Calculated properties

Compound	Symmetry	Case	Method	Result
hexagonal BaMg2(0001)	P6_3/mmc	terminated by half a plane of Mg, with Ba beneath	r²SCAN	surface relaxation Δz of the outer Mg atoms (relative to the slab center, outward positive) -0.37 angstrom
orthorhombic LiTaO3 (lithium tantalate)	Pnma	(001)-oriented surface, terminated by O (out of 3 O), with half a plane of Li, Ta, 3 O, 2 O (out of 3 O) and Ta beneath	r²SCAN	surface relaxation Δz of the outer O atoms (relative to the slab center, outward positive) -0.08 angstrom
cubic Ga7Pd3(111)	Im-3m	Ga-terminated, with Pd3Ga3 beneath	r²SCAN	surface relaxation Δz of the outer Ga atoms (relative to the slab center, outward positive) -0.44 angstrom
NbIr	P4/mmm	(100) surface, ending in half a plane of Ir over Nb	r²SCAN	surface relaxation Δz of the outer Ir atoms (relative to the slab center, outward positive) -0.23 angstrom
rock-salt rubidium fluoride(100)	Fm-3m	RbF-terminated, with RbF beneath	r²SCAN	surface relaxation Δz of the outer Rb atoms (relative to the slab center, outward positive) 0.01 angstrom; surface relaxation Δz of the outer F atoms (relative to the slab center, outward positive) -0.05 angstrom
orthorhombic Ba2S4Ti(001)	Pnma	Ba-terminated, with 2 S beneath	r2SCAN+rVV10	surface relaxation Δz of the outer Ba atoms (relative to the slab center, outward positive) -0.18 angstrom
La2GeS	I41/amd	(100) surface, ending in La2GeS over La2GeS	r2SCAN+rVV10	surface relaxation Δz of the outer Ge atoms (relative to the slab center, outward positive) 0.00 angstrom; surface relaxation Δz of the outer La atoms (relative to the slab center, outward positive) -0.07 angstrom; surface relaxation Δz of the outer S atoms (relative to the slab center, outward positive) -0.03 angstrom
chalcopyrite-ordered AsGa2Sb(001)	-	terminated by half a plane of Ga, with SbAs beneath	r2SCAN+rVV10	surface relaxation Δz of the outer Ga atoms (relative to the slab center, outward positive) -1.21 angstrom
tetragonal InKTe2(211)	I4/mcm	KIn-terminated, with Te beneath	r2SCAN+rVV10	surface relaxation Δz of the outer K atoms (relative to the slab center, outward positive) -0.03 angstrom; surface relaxation Δz of the outer In atoms (relative to the slab center, outward positive) -0.70 angstrom
monoclinic AsGe2S2(20-1)	C2/m	S-terminated, with As beneath	r2SCAN+rVV10	surface relaxation Δz of the outer S atoms (relative to the slab center, outward positive) -0.53 angstrom
Ba3As14	P21/c	(010) surface, ending in half a plane of BaAs2 over As, As, As, Ba, As, 2 As, 2 As, As, Ba, As, As, As and BaAs2	r2SCAN+rVV10	surface relaxation Δz of the outer Ba atoms (relative to the slab center, outward positive) -0.29 angstrom; surface relaxation Δz of the outer As atoms (relative to the slab center, outward positive) -0.04 angstrom
orthorhombic BiNb5(110)	Cmmm	terminated by half a plane of Bi, with Nb beneath	r²SCAN	surface relaxation Δz of the outer Bi atoms (relative to the slab center, outward positive) 0.04 angstrom
orthorhombic SrTiO3 (STO)	Imma	(121)-oriented surface, O-terminated, with SrTiO beneath	r²SCAN	surface relaxation Δz of the outer O atoms (relative to the slab center, outward positive) -0.27 angstrom
tetragonal As2LaRu2(001)	I4/mmm	terminated by half a plane of La, with As beneath	r²SCAN	surface relaxation Δz of the outer La atoms (relative to the slab center, outward positive) -0.52 angstrom
rhombohedral AlH6La(10-10)	R-3m	H-terminated, with 2 H and LaAl beneath	r²SCAN	surface relaxation Δz of the outer H atoms (relative to the slab center, outward positive) 0.03 angstrom
rhombohedral GaO6RhSr3(11-20)	R-3c	terminated by 2 Sr, with 2 O beneath	r²SCAN	surface relaxation Δz of the outer Sr atoms (relative to the slab center, outward positive) -0.21 angstrom
monoclinic manganese metavanadate(10-1)	-	O-terminated, with O and VO beneath	r2SCAN+U	surface relaxation Δz of the outer O atoms (relative to the slab center, outward positive) -0.13 angstrom
olivine magnesium orthogermanate(100)	-	Mg-terminated, with 2 O beneath	r²SCAN	surface relaxation Δz of the outer Mg atoms (relative to the slab center, outward positive) -0.39 angstrom
Heusler Fe2SnTi(110)	Fm-3m	Fe2SnTi-terminated, with Fe2SnTi beneath	r²SCAN	surface relaxation Δz of the outer Fe atoms (relative to the slab center, outward positive) 0.06 angstrom; surface relaxation Δz of the outer Ti atoms (relative to the slab center, outward positive) -0.20 angstrom; surface relaxation Δz of the outer Sn atoms (relative to the slab center, outward positive) 0.12 angstrom
BaMg6Ag4	P-6m2	(11-20) surface, ending in Mg2Ag over BaMg2Ag2	r²SCAN	surface relaxation Δz of the outer Ag atoms (relative to the slab center, outward positive) -0.16 angstrom
rhombohedral Ba2Pt(0001)	R-3m	Ba-terminated, with Pt beneath	r2SCAN+rVV10	surface relaxation Δz of the outer Ba atoms (relative to the slab center, outward positive) 0.03 angstrom
1T-vanadium disulfide(0001)	P-3m1	S-terminated, with V beneath	r2SCAN+rVV10	surface relaxation Δz of the outer S atoms (relative to the slab center, outward positive) 0.01 angstrom
tetragonal AuMn2(101)	I4/mmm	Mn-terminated, with Au beneath	r²SCAN	surface relaxation Δz of the outer Mn atoms (relative to the slab center, outward positive) -0.09 angstrom
orthorhombic B4TbV(100)	Pbam	terminated by B (out of TbVB2), with B, TbVB (out of TbVB2) and B beneath	r²SCAN	surface relaxation Δz of the outer B atoms (relative to the slab center, outward positive) -0.26 angstrom
LaY3S6	P21/m	(30-1) surface, ending in S over 2 S	r²SCAN	surface relaxation Δz of the outer S atoms (relative to the slab center, outward positive) -0.13 angstrom
orthorhombic O4TaTi(100)	Cmmm	O-terminated, with TiTaO2 beneath	r²SCAN	surface relaxation Δz of the outer O atoms (relative to the slab center, outward positive) 0.06 angstrom
orthorhombic BiClMnS2(001)	Pnma	Bi-terminated, with SCl beneath	r²SCAN	surface relaxation Δz of the outer Bi atoms (relative to the slab center, outward positive) -0.30 angstrom
cubic GaMnV6(110)	Pm-3	terminated by half a plane of V, with 2 V and MnGa beneath	r²SCAN	surface relaxation Δz of the outer V atoms (relative to the slab center, outward positive) -0.20 angstrom
AlN	F-43m	(110) surface, ending in AlN over AlN	r²SCAN	surface relaxation Δz of the outer Al atoms (relative to the slab center, outward positive) -0.20 angstrom; surface relaxation Δz of the outer N atoms (relative to the slab center, outward positive) -0.02 angstrom
orthorhombic Bi3InS6(110)	Cmc2_1	S-terminated, with Bi beneath	r2SCAN+rVV10	surface relaxation Δz of the outer S atoms (relative to the slab center, outward positive) 0.13 angstrom
tetragonal Bi2O4Pd(111)	P4/ncc	terminated by half a plane of Bi, with O, O, BiPdO, O, half a plane of Bi and O beneath	r²SCAN	surface relaxation Δz of the outer Bi atoms (relative to the slab center, outward positive) -0.31 angstrom
monoclinic GeSc5Se5(001)	C2/m	terminated by half a plane of Se, with ScSe beneath	r²SCAN	surface relaxation Δz of the outer Se atoms (relative to the slab center, outward positive) 0.01 angstrom